Simulation summary

Within DFT-r2SCAN, a C dopant on a N site in Hf₃ZnN (space group Cmcm) (1/6 substitution) is found to have an average DOS within approximately ±0.4 eV of the Fermi level of 0.536 states/eV per atom.